Computed values

SrPdTe (space group No. 187)
functional: GGA-PBEsol
DOS within ~0.2 eV of EF: 0.201 states/eV per atom
average band velocity magnitude at EF: 3.661 10⁵ m/s
Voigt–Reuss–Hill shear modulus: 26.63 GPa
modulus of elasticity (Hill average): 69.79 GPa
elastic constant C11: 126.5 GPa
elastic constant C12: 78.11 GPa

V₂NbFe (space group No. 225)
functional: HISS
DOS within ~0.2 eV of EF: 0.718 states/eV per atom
average band velocity magnitude at EF: 4.132 10⁵ m/s

VTi2SiC4 (space group P3m1), -1% uniaxial strain along [11-20]
functional: r2SCAN+rVV10
DOS within ~0.2 eV of EF: 0.315 states/eV per atom

Ca₂PdAu (space group No. 225), -1% (110) biaxial strain
functional: HSE
DOS within ~0.2 eV of EF: 0.347 states/eV per atom
average band velocity magnitude at EF: 8.361 10⁵ m/s
strain-induced change in total energy: 1.206 meV per atom
mean in-plane stress (negative in compression): -0.860 GPa

BaRuTe (space group No. 187)
functional: HSE
DOS within ~0.2 eV of EF: 1.034 states/eV per atom

NbCu₂ (space group No. 139)
functional: BEEF-vdW
DOS within ~0.2 eV of EF: 0.737 states/eV per atom
average band velocity magnitude at EF: 5.464 10⁵ m/s
direction-averaged Drude plasma frequency: 6.775 eV
Drude ħω_p (ab-plane component): 7.329 eV
intraband plasma frequency ωp (E ∥ c): 5.502 eV
bulk resistivity × MFP, directional mean: 6.392 10⁻¹⁶ Ω m²

RuCu₈ (space group No. 139), P = 12 GPa
functional: WC
DOS within ~0.2 eV of EF: 0.642 states/eV per atom

ScHfN₂ (space group No. 194)
functional: SCAN
DOS within ~0.2 eV of EF: 0.281 states/eV per atom

ordered VS₁.₅Te₀.₅ (space group No. 156), at the lattice parameters of Ge₂S₃Te
functional: rVV10
DOS within ~0.2 eV of EF: 0.686 states/eV per atom
spin polarization near the Fermi level: 86.38 %
highest spin moment of any atom: 1.181 Bohr magnetons

BaPtSi3 (space group I4mm)
functional: LDA
DOS within ~0.2 eV of EF: 0.317 states/eV per atom

Zr₂MoPd (space group No. 123)
functional: vdW-DF3-opt1
DOS within ~0.2 eV of EF: 0.634 states/eV per atom
average band velocity magnitude at EF: 3.662 10⁵ m/s

YCo₂P₂ (space group No. 139)
functional: OFR2
DOS within ~0.2 eV of EF: 0.377 states/eV per atom
spin polarization near the Fermi level: 5.41 %
highest spin moment of any atom: 0.683 Bohr magnetons

AuIn2 (space group Fm-3m), -0.75% uniaxial strain along [110]
functional: revTPSS
DOS within ~0.2 eV of EF: 0.338 states/eV per atom
average band velocity magnitude at EF: 11.90 10⁵ m/s
strain-induced change in total energy: 0.170 meV per atom
σ (uniaxial, tension positive): -0.293 GPa

La₂ZnSi (space group No. 225), at the lattice parameters of La₂AgSi
functional: r²SCAN
DOS within ~0.2 eV of EF: 0.616 states/eV per atom
average band velocity magnitude at EF: 4.116 10⁵ m/s
direction-averaged Drude plasma frequency: 3.794 eV
bulk resistivity × MFP, directional mean: 19.66 10⁻¹⁶ Ω m²

ordered In₀.₅Al₀.₅Zr₃ (space group No. 123)
functional: LDA
DOS within ~0.2 eV of EF: 0.755 states/eV per atom

B2 MnPd (space group No. 221), under +3.6% shear between [110] and [001]
functional: PBEsol+SOC
remark: not the ground state
DOS within ~0.2 eV of EF: 0.580 states/eV per atom
highest spin moment of any atom: 3.915 Bohr magnetons
magnitude of the largest atomic orbital magnetic moment: 0.027 Bohr magnetons
measured: unstrained MnPd (CuAuI type, P4/mmm): ordered moment = 4.4 μB (for Mn, 298 K, neutron diffraction)

Ca₂PtAu (space group No. 123)
functional: HISS
remark: doubtful
DOS within ~0.2 eV of EF: 0.310 states/eV per atom

RbPtF₆ (space group No. 148), at the lattice parameters of KPtF₆
functional: HSE
DOS within ~0.2 eV of EF: 0.780 states/eV per atom

PdNb₂S₄Se₂ (space group No. 12), -0.5% uniaxial strain parallel to [010]
functional: vdW-DF-cx
DOS within ~0.2 eV of EF: 0.171 states/eV per atom

Pd₃Cu₅ (space group No. 65)
functional: GGA-PBEsol
remark: doubtful
DOS within ~0.2 eV of EF: 0.470 states/eV per atom

VNi₂Al₃ (space group No. 123)
functional: r2SCAN+rVV10
DOS within ~0.2 eV of EF: 0.422 states/eV per atom

D022 VPd₃ (space group No. 139), +1% (001) biaxial strain
functional: GGA-PBEsol
DOS within ~0.2 eV of EF: 0.829 states/eV per atom
average band velocity magnitude at EF: 2.875 10⁵ m/s
spin polarization near the Fermi level: 22.09 %
highest spin moment of any atom: 0.358 Bohr magnetons
strain-induced change in total energy: 2.385 meV per atom
mean in-plane stress (negative in compression): 2.733 GPa

Ta₂Nb₂CN (space group No. 156), (11-20) in-plane biaxial strain of +2%, no out-of-plane cell relaxation
functional: GGA-PBEsol
DOS within ~0.2 eV of EF: 0.393 states/eV per atom
strain-induced change in total energy: 19.72 meV per atom
mean in-plane stress (negative in compression): 11.16 GPa

CuO (space group P42/mmc), -2.4% uniaxial strain along [100]
functional: TM
DOS within ~0.2 eV of EF: 0.568 states/eV per atom
average band velocity magnitude at EF: 2.926 10⁵ m/s
strain-induced change in total energy: 3.629 meV per atom
σ (uniaxial, tension positive): -3.667 GPa